First-principles data

ωB97M-V//ωB97X-D3(BJ) gives the gas-phase dissociation BCl2(NHtBu)⁻ → BCl(NHtBu)⁻ + Cl (remark: not checked against measurements; the ion is at best metastable; a dipole-bound anion wouldn't show in this basis) a dissociation energy (T = 0 K) of 3.77 eV.

ωB97M-V//ωB97X-D3(BJ) predicts that the gas-phase dissociation Ti(NMe2)(OH)2⁻ → Ti(NMe2)(OH)⁻ + OH (remark: not checked against measurements; a ground state's spin is unsure) has a dissociation energy (T = 0 K) of 4.89 eV.

ωB97M-V//ωB97X-D3(BJ) predicts that ZnHI⁺ → ZnH⁺ + I (gas phase) (remark: not checked against measurements) has a dissociation energy (T = 0 K) of 1.67 eV.

ωB97M-V//ωB97X-D3(BJ) gives the gas-phase dissociation GaMe2(NHMe)⁺ → GaMe2 + NHMe⁺ (rearranged) (remark: not checked against measurements) a dissociation energy (T = 0 K) of 1.72 eV.

ωB97M-V//ωB97X-D3(BJ) gives the gas-phase dissociation Cd(OH)2⁻ → Cd(OH)⁻ + OH (remark: not checked against measurements) a dissociation energy (T = 0 K) of 2.45 eV.

ωB97M-V//ωB97X-D3(BJ) gives the gas-phase dissociation InPhCl2⁻ → InPhCl⁻ + Cl (remark: not checked against measurements) a dissociation energy (T = 0 K) of 3.30 eV.

ωB97M-V//ωB97X-D3(BJ) predicts that the gas-phase dissociation AsH2(iPr)⁺ → AsH(iPr) + H⁺ (remark: not checked against measurements) has a dissociation energy (T = 0 K) of 7.89 eV.

ωB97M-V//ωB97X-D3(BJ) gives the gas-phase dissociation GaH2Et⁺ → GaH2 + C2H5⁺ (remark: not checked against measurements) a dissociation energy (T = 0 K) of 2.25 eV.

ωB97M-V//ωB97X-D3(BJ) gives the gas-phase dissociation Re(O)H⁺ → ReH⁺ + O (remark: not checked against measurements; includes a large, rough spin-orbit shift; a ground state's spin is unsure) a dissociation energy (T = 0 K) of 5.21 eV.

ωB97M-V//ωB97X-D3(BJ) predicts that the gas-phase dissociation SnH2(vinyl)⁻ → SnH(vinyl) + H⁻ (remark: not checked against measurements) has a dissociation energy (T = 0 K) of 3.03 eV.

ωB97M-V//ωB97X-D3(BJ) predicts that the gas-phase dissociation AlFI⁺ → AlF + I⁺ (remark: not checked against measurements) has a dissociation energy (T = 0 K) of 3.84 eV.

ωB97M-V//ωB97X-D3(BJ) gives the breakup of the free negative ion SiCl$_{2}$(NH$_{2}$)⁻ into SiCl(NH$_{2}$) and Cl⁻ fragments (remark: not checked against measurements) a dissociation energy (T = 0 K) of 1.34 eV.

ωB97M-V//ωB97X-D3(BJ) gives the breakup of the free Y(OH)⁺ cation into a neutral Y atom and the fragment ion OH⁺ (remark: not checked against measurements; an atom's spin-orbit lowering may be too small) a dissociation energy (T = 0 K) of 12.37 eV.

ωB97M-V//ωB97X-D3(BJ) predicts that the gas-phase dissociation IrCp(NH3)⁺ → Ir(NH3)⁺ + Cp (remark: not checked against measurements) has a dissociation energy (T = 0 K) of 4.59 eV.

ωB97M-V//ωB97X-D3(BJ) gives gas-phase SiH$_{3}$ elimination from Ti(SiH$_{3}$)Cl$_{3}$⁻ yielding TiCl$_{3}$⁻ (remark: not checked against measurements; unsure, as CCSD(T) disagrees) a dissociation energy (T = 0 K) of 2.24 eV.

ωB97M-V//ωB97X-D3(BJ) gives the gas-phase dissociation MoCp2Cl⁻ → MoCpCl + Cp⁻ (remark: not checked against measurements) a dissociation energy (T = 0 K) of 2.87 eV.